DFT results

[rev-vdW-DF2] *Al(CH2CHCH2)I2 → *Al(CH2CHCH2)I + *I on the Al/Ni-terminated NiAl(110) facet (remark: this method missed its lab check; a bond is so stretched that an adsorbate may be little more than its pieces): activation barrier from the adsorbed reactant = 0.15 eV
[PBEsol on HSE06 geometries] alpha-alumina (space group No. 167), Cu_{i} center, charge +2, spin 1/2, about Ci symmetry, nucleus: O with 4 Al at 1.89 to 2.08 Å and 1 Cu at 2.06 Å, 2.06 Å from the atom with the most spin, mean of 2 alike: isotropic ¹⁷O hyperfine coupling a = 3.07 MHz, axial ¹⁷O hyperfine coupling b (A∥ = a + 2b) = -0.56 MHz, quadrupole coupling eQVzz/h of ¹⁷O = 1.89 MHz, net spin on the atom (in its Voronoi cell) = -0.004 electrons
[r2SCAN-D4//ωB97X-D3(BJ)] the gas-phase ion-pair formation e⁻ + Ga(tBu)3 → Ga(tBu)2⁻ + tBu⁺ + e⁻ (remark: not checked against measurements): thermochemical threshold energy at 0 K = 7.88 eV
[rev-vdW-DF2//r2SCAN+rVV10] clean (001) surface of C54-TiSi2, reaction C3H9Si* + H2 → C3H10Si + H* at a full inhibitor layer of (dimethylamino)trimethylsilane (bound by SiMe3(NMe2) → SiC3H9* + C2H6N*; 1.3 per nm²), cell footprint 1.57 nm² (remark: r2SCAN+rVV10 missed its lab check on layers' densities and losses; the slab has a lower form): reaction energy (from the separated reactants to the separated products) = 0.51 eV
[r2SCAN + spin-orbit coupling] In3Pd2 (space group No. 164) (remark: not checked against measurements): product ρλ of resistivity and mean free path (constant mean free path, along a) = 13.3 ×10⁻¹⁶ Ω m², product ρλ of resistivity and mean free path (constant mean free path, along c) = 19.6 ×10⁻¹⁶ Ω m², product ρλ of resistivity and mean free path (constant mean free path, averaged over directions) = 14.9 ×10⁻¹⁶ Ω m²
[GGA-PBEsol] platinum silicide (space group No. 62), randomly distributed O interstitials, 6.0 defects per 100 lattice sites (remark: the perfect host distorts too; part may come from the host's own distortion; many defects may have changed form on relaxing): root-mean-square displacement of the atoms from their lattice sites = 0.29 Å, largest principal strain against the perfect crystal at equal volume (in any cell, uncertain by up to 2 points) = 2.2 %, mean number of Si neighbors of an interstitial = 2, mean number of Pt neighbors of an interstitial = 0.4
[r2SCAN with HSE06 band edges] tetragonal barium titanate, As_{i} center (remark: the perfect host is probably unstable at 0 K; a lower state may be missing; an unsure finite-size correction; a charge may not be stable; the host's gap is unsure): transition level above valence band (+5/+4) = 1.08 eV, transition level below conduction band (+5/+4) = 2.23 eV
[HSE] P21/c ZrO2 co-doped with 6.25% Gd and 3.12% Ti on the cation sublattice, charge-compensated by vacancies on 1.56% of O sites, zero stress, one Zr29Gd2TiO63 special quasirandom structure (SQS) (remark: not checked against measurements): shortest edge of the pseudocubic cell = 5.179 Å, middle edge of the pseudocubic cell = 5.209 Å, longest edge of the pseudocubic cell = 5.331 Å